Within LDA, a neutral phosphorus vacancy in Al4PAs3 in Pmm2, orthorhombic (32-atom cell, from the pure elements) (remark: doubtful: it includes the strain energy of another functional's geometry) is found to have an E_form of 4.51 eV. Within PBE, a neutral magnesium-on-silver antisite defect in beta-MgAgSb (24-atom cell, from the pure elements) (remark: doubtful) is found to have an E_form of -0.49 eV. Within PBEsol, a neutral nickel-on-cobalt antisite defect in CuNiCo in I4mm, tetragonal (27-atom cell, from the pure elements) is found to have an E_form of -0.11 eV. Within vdW-DF, a neutral selenium vacancy (site 2 of 2) in SnSSe in P3m1, trigonal (24-atom cell, from the pure elements) (remark: doubtful: it includes the strain energy of another functional's geometry) is found to have an E_form of 0.69 eV. Within PBEsol, a neutral oxygen vacancy (next to 2 Mg and 2 Si) in MgSiO3 in R32, rhombohedral (40-atom cell, from the pure elements) (remark: doubtful: it includes the strain energy of another functional's geometry) is found to have an E_form of 6.35 eV. Within r²SCAN, a neutral Se-on-Mo antisite (next to 6 S) in MoSSe in P-6m2 (24-atom cell, from the pure elements) (remark: doubtful: it includes the strain energy of another functional's geometry) is found to have an E_form of 6.49 eV. Within PET-OMat-S+D3(BJ) (machine-learned potential), a neutral W vacancy (site 1 of 3) in W3MoSSe7 in P3m1 (36-atom cell, from the pure elements) is found to have an E_form of 4.26 eV. Within PBEsol, a neutral yttrium vacancy in InScYN3 in P3m1, trigonal (24-atom cell, from the pure elements) is found to have an E_form of 8.61 eV. Within PBEsol, a neutral aluminum-on-bismuth antisite defect (site 2 of 2) in AlBi2ScO6 in R3, rhombohedral (30-atom cell, from the pure elements) is found to have an E_form of -2.46 eV. A neutral silicon vacancy (next to 3 C) in CSi3 in P3m1, trigonal (36-atom cell, C-rich) was studied in PBEsol, where its E_form equals -0.72 eV. A neutral carbon vacancy in Ti3CN2 in P21/m, monoclinic (24-atom cell, from the pure elements) was studied in LDA, where its E_form equals 1.06 eV. A neutral Cu-on-Al antisite in 2H-CuAlO2 in P63/mmc (32-atom cell, from the pure elements) was studied in AM05 (remark: doubtful: it includes the strain energy of another functional's geometry), where its E_form equals 6.40 eV. Within r²SCAN, a neutral lithium-on-mercury antisite defect in PbHgNa2Li4 in P4/mmm, tetragonal (32-atom cell, from the pure elements) is found to have an E_form of 1.04 eV. Within PBEsol, a neutral molybdenum vacancy (site 2 of 2) in MoWN2 in P3m1, trigonal (32-atom cell, from the pure elements) (remark: doubtful: it includes the strain energy of another functional's geometry) is found to have an E_form of -0.11 eV. Within LDA, a neutral cadmium vacancy in spinel Ga2CdO4 in Fd-3m, cubic (28-atom cell, from the pure elements) (remark: doubtful: it includes the strain energy of another functional's geometry) is found to have an E_form of 5.82 eV. A neutral silicon vacancy (site 2 of 3) in Si3Ge3N8 in Pm, monoclinic (28-atom cell, from the pure elements) was studied in PBEsol+D3(BJ) (remark: doubtful: it includes the strain energy of another functional's geometry), where its E_form equals 11.92 eV.